DFT results

* NiZnGeO₄ (P4₁22, no. 91), temperature: 300: Boltzmann equation in PET-OMat, on a structure that the potential relaxed and DFT didn't mean ratio of phonon linewidth to phonon frequency at 300 K from the Boltzmann equation with MLIP force constants 1.30 %, wave-like tunneling fraction of κ_L at 300 K from the Boltzmann transport equation with a machine learning potential 3.00 %, fraction of the scattering of heat-carrying phonons arising from four-phonon (4ph) processes at 300 K in a Boltzmann transport calculation with a machine learning interatomic potential (MLIP) 4.0 %, κ-weighted median phonon MFP (MLIP, BTE, 300 K) 133.1 nm
* Ni2GeO4 (Fd-3m), temperature: 300: Boltzmann equation in PET-OMat, on a structure that the potential relaxed and DFT didn't mean ratio of phonon linewidth to phonon frequency at 300 K from the Boltzmann equation with MLIP force constants 1.04 %, wave-like tunneling fraction of κ_L at 300 K from the Boltzmann transport equation with a machine learning potential 1.78 %, fraction of the scattering of heat-carrying phonons arising from four-phonon (4ph) processes at 300 K in a Boltzmann transport calculation with a machine learning interatomic potential (MLIP) 2.8 %, κ-weighted median phonon MFP (MLIP, BTE, 300 K) 122.1 nm
* NiCu₂TeO₆ (Ibca, no. 73), temperature: 300: Boltzmann equation in PET-OMat, on a structure that the potential relaxed and DFT didn't mean ratio of phonon linewidth to phonon frequency at 300 K from the Boltzmann equation with MLIP force constants 6.37 %, wave-like tunneling fraction of κ_L at 300 K from the Boltzmann transport equation with a machine learning potential 30.16 %, fraction of the scattering of heat-carrying phonons arising from four-phonon (4ph) processes at 300 K in a Boltzmann transport calculation with a machine learning interatomic potential (MLIP) 16.6 %, κ-weighted median phonon MFP (MLIP, BTE, 300 K) 24.6 nm
* V₃MgO₇ (Pnma, no. 62), temperature: 300, grain: 20: Boltzmann equation in PET-OMat, on a structure that the potential relaxed and DFT didn't mean ratio of phonon linewidth to phonon frequency at 300 K from the Boltzmann equation with MLIP force constants 2.18 %, wave-like tunneling fraction of κ_L at 300 K from the Boltzmann transport equation with a machine learning potential 14.42 %, fraction of the scattering of heat-carrying phonons arising from four-phonon (4ph) processes at 300 K in a Boltzmann transport calculation with a machine learning interatomic potential (MLIP) 10.8 %, κ-weighted median phonon MFP (MLIP, BTE, 300 K) 16.1 nm
* ZrTe₄ (P4/mcc, no. 124), temperature: 300, grain: 50: Boltzmann equation in PET-MAD, on a structure that the potential relaxed and DFT didn't mean ratio of phonon linewidth to phonon frequency at 300 K from the Boltzmann equation with MLIP force constants 1.55 %, wave-like tunneling fraction of κ_L at 300 K from the Boltzmann transport equation with a machine learning potential 1.48 %, fraction of the scattering of heat-carrying phonons arising from four-phonon (4ph) processes at 300 K in a Boltzmann transport calculation with a machine learning interatomic potential (MLIP) 4.7 %, κ-weighted median phonon MFP (MLIP, BTE, 300 K) 65.7 nm
* YO3H3 (P63/m), temperature: 300: Boltzmann equation in PET-MAD, on a structure that the potential relaxed and DFT didn't mean ratio of phonon linewidth to phonon frequency at 300 K from the Boltzmann equation with MLIP force constants 69.20 %
* CuGeAsTe (R3m), temperature: 300: Boltzmann equation in PET-MAD, on a structure that the potential relaxed and DFT didn't mean ratio of phonon linewidth to phonon frequency at 300 K from the Boltzmann equation with MLIP force constants 0.82 %, wave-like tunneling fraction of κ_L at 300 K from the Boltzmann transport equation with a machine learning potential 0.43 %, fraction of the scattering of heat-carrying phonons arising from four-phonon (4ph) processes at 300 K in a Boltzmann transport calculation with a machine learning interatomic potential (MLIP) 12.7 %, κ-weighted median phonon MFP (MLIP, BTE, 300 K) 76.3 nm
* HfGd₂O₅ (Cmcm, no. 63), temperature: 300: Boltzmann equation in PET-OMat, on a structure that the potential relaxed and DFT didn't mean ratio of phonon linewidth to phonon frequency at 300 K from the Boltzmann equation with MLIP force constants 2.12 %, wave-like tunneling fraction of κ_L at 300 K from the Boltzmann transport equation with a machine learning potential 4.41 %, fraction of the scattering of heat-carrying phonons arising from four-phonon (4ph) processes at 300 K in a Boltzmann transport calculation with a machine learning interatomic potential (MLIP) 5.2 %, κ-weighted median phonon MFP (MLIP, BTE, 300 K) 46.4 nm
* LaCuOSe (P4/nmm), temperature: 300, grain: 20: Boltzmann equation in PET-MAD, on a structure that the potential relaxed and DFT didn't mean ratio of phonon linewidth to phonon frequency at 300 K from the Boltzmann equation with MLIP force constants 10.89 %
* Sc3AsTe3 (P21/m), temperature: 300: Boltzmann equation in PET-MAD, on a structure that the potential relaxed and DFT didn't mean ratio of phonon linewidth to phonon frequency at 300 K from the Boltzmann equation with MLIP force constants 1.24 %, wave-like tunneling fraction of κ_L at 300 K from the Boltzmann transport equation with a machine learning potential 3.34 %, fraction of the scattering of heat-carrying phonons arising from four-phonon (4ph) processes at 300 K in a Boltzmann transport calculation with a machine learning interatomic potential (MLIP) 4.9 %, κ-weighted median phonon MFP (MLIP, BTE, 300 K) 38.9 nm
* Cu2CoSiO5 (C2/m), temperature: 300: Boltzmann equation in PET-OMat, on a structure that the potential relaxed and DFT didn't mean ratio of phonon linewidth to phonon frequency at 300 K from the Boltzmann equation with MLIP force constants 4.66 %, wave-like tunneling fraction of κ_L at 300 K from the Boltzmann transport equation with a machine learning potential 18.17 %, fraction of the scattering of heat-carrying phonons arising from four-phonon (4ph) processes at 300 K in a Boltzmann transport calculation with a machine learning interatomic potential (MLIP) 15.0 %, κ-weighted median phonon MFP (MLIP, BTE, 300 K) 23.7 nm
* β-gold monoselenide, temperature: 300: Boltzmann equation in PET-OMat, on a structure that the potential relaxed and DFT didn't mean ratio of phonon linewidth to phonon frequency at 300 K from the Boltzmann equation with MLIP force constants 1.56 %, wave-like tunneling fraction of κ_L at 300 K from the Boltzmann transport equation with a machine learning potential 0.70 %, fraction of the scattering of heat-carrying phonons arising from four-phonon (4ph) processes at 300 K in a Boltzmann transport calculation with a machine learning interatomic potential (MLIP) 16.5 %, κ-weighted median phonon MFP (MLIP, BTE, 300 K) 27.6 nm
* Ir₂PdF₉ (P-1, no. 2), temperature: 300: Boltzmann equation in PET-OMat, on a structure that the potential relaxed and DFT didn't mean ratio of phonon linewidth to phonon frequency at 300 K from the Boltzmann equation with MLIP force constants 3.92 %, fraction of the scattering of heat-carrying phonons arising from four-phonon (4ph) processes at 300 K in a Boltzmann transport calculation with a machine learning interatomic potential (MLIP) 11.4 %, κ-weighted median phonon MFP (MLIP, BTE, 300 K) 35.8 nm
* Gd₄O₄Se₃ (Cm, no. 8), temperature: 300: Boltzmann equation in PET-OMat, on a structure that the potential relaxed and DFT didn't mean ratio of phonon linewidth to phonon frequency at 300 K from the Boltzmann equation with MLIP force constants 1.50 %, wave-like tunneling fraction of κ_L at 300 K from the Boltzmann transport equation with a machine learning potential 5.00 %, fraction of the scattering of heat-carrying phonons arising from four-phonon (4ph) processes at 300 K in a Boltzmann transport calculation with a machine learning interatomic potential (MLIP) 6.0 %, κ-weighted median phonon MFP (MLIP, BTE, 300 K) 21.6 nm
* cobalt(II) pyrovanadate (Co₂V₂O₇) (P2₁/c, no. 14), temperature: 300: Boltzmann equation in PET-OMat, on a structure that the potential relaxed and DFT didn't mean ratio of phonon linewidth to phonon frequency at 300 K from the Boltzmann equation with MLIP force constants 2.30 %, wave-like tunneling fraction of κ_L at 300 K from the Boltzmann transport equation with a machine learning potential 12.78 %, fraction of the scattering of heat-carrying phonons arising from four-phonon (4ph) processes at 300 K in a Boltzmann transport calculation with a machine learning interatomic potential (MLIP) 5.4 %, κ-weighted median phonon MFP (MLIP, BTE, 300 K) 34.6 nm
* GaFeBi₂O₆ (R3, no. 146), temperature: 300: Boltzmann equation in PET-OMat, on a structure that the potential relaxed and DFT didn't mean ratio of phonon linewidth to phonon frequency at 300 K from the Boltzmann equation with MLIP force constants 5.01 %, wave-like tunneling fraction of κ_L at 300 K from the Boltzmann transport equation with a machine learning potential 16.30 %, fraction of the scattering of heat-carrying phonons arising from four-phonon (4ph) processes at 300 K in a Boltzmann transport calculation with a machine learning interatomic potential (MLIP) 11.5 %, κ-weighted median phonon MFP (MLIP, BTE, 300 K) 48.8 nm
* Cr₈Mn₃MgO₁₆ (P-4m2, no. 115), temperature: 300: Boltzmann equation in PET-OMat, on a structure that the potential relaxed and DFT didn't mean ratio of phonon linewidth to phonon frequency at 300 K from the Boltzmann equation with MLIP force constants 0.50 %, wave-like tunneling fraction of κ_L at 300 K from the Boltzmann transport equation with a machine learning potential 1.00 %, fraction of the scattering of heat-carrying phonons arising from four-phonon (4ph) processes at 300 K in a Boltzmann transport calculation with a machine learning interatomic potential (MLIP) 3.0 %, κ-weighted median phonon MFP (MLIP, BTE, 300 K) 165.2 nm
* Y2BeO4 (Pnma), temperature: 300: Boltzmann equation in PET-MAD, on a structure that the potential relaxed and DFT didn't mean ratio of phonon linewidth to phonon frequency at 300 K from the Boltzmann equation with MLIP force constants 11.20 %
* Mn₆Li₅O₁₂ (P1, no. 1), temperature: 300: Boltzmann equation in PET-OMat, on a structure that the potential relaxed and DFT didn't mean ratio of phonon linewidth to phonon frequency at 300 K from the Boltzmann equation with MLIP force constants 6.97 %, wave-like tunneling fraction of κ_L at 300 K from the Boltzmann transport equation with a machine learning potential 29.25 %, fraction of the scattering of heat-carrying phonons arising from four-phonon (4ph) processes at 300 K in a Boltzmann transport calculation with a machine learning interatomic potential (MLIP) 21.9 %, κ-weighted median phonon MFP (MLIP, BTE, 300 K) 12.7 nm
* vanadium(IV) oxyfluoride (VOF₂) (Cc, no. 9), temperature: 300: Boltzmann equation in PET-OMat, on a structure that the potential relaxed and DFT didn't mean ratio of phonon linewidth to phonon frequency at 300 K from the Boltzmann equation with MLIP force constants 2.44 %, wave-like tunneling fraction of κ_L at 300 K from the Boltzmann transport equation with a machine learning potential 6.34 %, fraction of the scattering of heat-carrying phonons arising from four-phonon (4ph) processes at 300 K in a Boltzmann transport calculation with a machine learning interatomic potential (MLIP) 15.8 %, κ-weighted median phonon MFP (MLIP, BTE, 300 K) 8.2 nm
* α-manganese(II) molybdate, temperature: 300: Boltzmann equation in PET-OMat, on a structure that the potential relaxed and DFT didn't mean ratio of phonon linewidth to phonon frequency at 300 K from the Boltzmann equation with MLIP force constants 6.86 %, wave-like tunneling fraction of κ_L at 300 K from the Boltzmann transport equation with a machine learning potential 33.46 %, fraction of the scattering of heat-carrying phonons arising from four-phonon (4ph) processes at 300 K in a Boltzmann transport calculation with a machine learning interatomic potential (MLIP) 24.0 %, κ-weighted median phonon MFP (MLIP, BTE, 300 K) 9.0 nm
* V₂ZrK₂O₈ (P-3, no. 147), temperature: 300: Boltzmann equation in PET-MAD, on a structure that the potential relaxed and DFT didn't mean ratio of phonon linewidth to phonon frequency at 300 K from the Boltzmann equation with MLIP force constants 8.91 %
* Sn₅Te₆ (C2/m, no. 12), temperature: 300: Boltzmann equation in PET-MAD, on a structure that the potential relaxed and DFT didn't mean ratio of phonon linewidth to phonon frequency at 300 K from the Boltzmann equation with MLIP force constants 3.22 %, fraction of the scattering of heat-carrying phonons arising from four-phonon (4ph) processes at 300 K in a Boltzmann transport calculation with a machine learning interatomic potential (MLIP) 12.0 %, κ-weighted median phonon MFP (MLIP, BTE, 300 K) 12.8 nm
* VScO₃ (Ibca, no. 73), temperature: 300: Boltzmann equation in PET-OMat, on a structure that the potential relaxed and DFT didn't mean ratio of phonon linewidth to phonon frequency at 300 K from the Boltzmann equation with MLIP force constants 1.43 %, wave-like tunneling fraction of κ_L at 300 K from the Boltzmann transport equation with a machine learning potential 9.30 %, fraction of the scattering of heat-carrying phonons arising from four-phonon (4ph) processes at 300 K in a Boltzmann transport calculation with a machine learning interatomic potential (MLIP) 2.7 %, κ-weighted median phonon MFP (MLIP, BTE, 300 K) 59.0 nm
* quadruple perovskite Cr₄Cu₃YO₁₂, temperature: 300: Boltzmann equation in PET-OMat, on a structure that the potential relaxed and DFT didn't mean ratio of phonon linewidth to phonon frequency at 300 K from the Boltzmann equation with MLIP force constants 2.30 %, wave-like tunneling fraction of κ_L at 300 K from the Boltzmann transport equation with a machine learning potential 10.15 %, fraction of the scattering of heat-carrying phonons arising from four-phonon (4ph) processes at 300 K in a Boltzmann transport calculation with a machine learning interatomic potential (MLIP) 7.7 %, κ-weighted median phonon MFP (MLIP, BTE, 300 K) 39.5 nm
* HgIn2GeAs4 (I-42m), temperature: 300, grain: 20: Boltzmann equation in PET-MAD, on a structure that the potential relaxed and DFT didn't mean ratio of phonon linewidth to phonon frequency at 300 K from the Boltzmann equation with MLIP force constants 1.30 %, wave-like tunneling fraction of κ_L at 300 K from the Boltzmann transport equation with a machine learning potential 1.64 %, fraction of the scattering of heat-carrying phonons arising from four-phonon (4ph) processes at 300 K in a Boltzmann transport calculation with a machine learning interatomic potential (MLIP) 16.4 %, κ-weighted median phonon MFP (MLIP, BTE, 300 K) 163.9 nm
* Sn₃Te₄ (R-3m, no. 166), temperature: 300: Boltzmann equation in PET-MAD, on a structure that the potential relaxed and DFT didn't mean ratio of phonon linewidth to phonon frequency at 300 K from the Boltzmann equation with MLIP force constants 1.79 %, wave-like tunneling fraction of κ_L at 300 K from the Boltzmann transport equation with a machine learning potential 4.35 %, fraction of the scattering of heat-carrying phonons arising from four-phonon (4ph) processes at 300 K in a Boltzmann transport calculation with a machine learning interatomic potential (MLIP) 7.0 %, κ-weighted median phonon MFP (MLIP, BTE, 300 K) 28.0 nm
* NdMnO4 (I41/amd), temperature: 300: Boltzmann equation in PET-OMat, on a structure that the potential relaxed and DFT didn't mean ratio of phonon linewidth to phonon frequency at 300 K from the Boltzmann equation with MLIP force constants 2.10 %, wave-like tunneling fraction of κ_L at 300 K from the Boltzmann transport equation with a machine learning potential 4.00 %, fraction of the scattering of heat-carrying phonons arising from four-phonon (4ph) processes at 300 K in a Boltzmann transport calculation with a machine learning interatomic potential (MLIP) 7.0 %, κ-weighted median phonon MFP (MLIP, BTE, 300 K) 34.7 nm
* NiMg₃O₄ (Pm-3m, no. 221), temperature: 300: Boltzmann equation in PET-OMat, on a structure that the potential relaxed and DFT didn't mean ratio of phonon linewidth to phonon frequency at 300 K from the Boltzmann equation with MLIP force constants 1.21 %, wave-like tunneling fraction of κ_L at 300 K from the Boltzmann transport equation with a machine learning potential 2.28 %, fraction of the scattering of heat-carrying phonons arising from four-phonon (4ph) processes at 300 K in a Boltzmann transport calculation with a machine learning interatomic potential (MLIP) 8.0 %, κ-weighted median phonon MFP (MLIP, BTE, 300 K) 88.0 nm
* Mn₃Rb₂Te₄ (Ibam, no. 72), temperature: 300: Boltzmann equation in PET-OMat, on a structure that the potential relaxed and DFT didn't mean ratio of phonon linewidth to phonon frequency at 300 K from the Boltzmann equation with MLIP force constants 4.16 %, wave-like tunneling fraction of κ_L at 300 K from the Boltzmann transport equation with a machine learning potential 21.12 %, fraction of the scattering of heat-carrying phonons arising from four-phonon (4ph) processes at 300 K in a Boltzmann transport calculation with a machine learning interatomic potential (MLIP) 24.5 %, κ-weighted median phonon MFP (MLIP, BTE, 300 K) 6.8 nm
* CrTiSbO6 (P42nm), temperature: 300, grain: 50: Boltzmann equation in PET-OMat, on a structure that the potential relaxed and DFT didn't mean ratio of phonon linewidth to phonon frequency at 300 K from the Boltzmann equation with MLIP force constants 1.27 %, wave-like tunneling fraction of κ_L at 300 K from the Boltzmann transport equation with a machine learning potential 3.13 %, fraction of the scattering of heat-carrying phonons arising from four-phonon (4ph) processes at 300 K in a Boltzmann transport calculation with a machine learning interatomic potential (MLIP) 3.6 %, κ-weighted median phonon MFP (MLIP, BTE, 300 K) 64.1 nm
* VSnO₄ (I4₁md, no. 109), temperature: 300: Boltzmann equation in PET-OMat, on a structure that the potential relaxed and DFT didn't mean ratio of phonon linewidth to phonon frequency at 300 K from the Boltzmann equation with MLIP force constants 2.41 %, wave-like tunneling fraction of κ_L at 300 K from the Boltzmann transport equation with a machine learning potential 6.60 %, fraction of the scattering of heat-carrying phonons arising from four-phonon (4ph) processes at 300 K in a Boltzmann transport calculation with a machine learning interatomic potential (MLIP) 8.0 %, κ-weighted median phonon MFP (MLIP, BTE, 300 K) 27.6 nm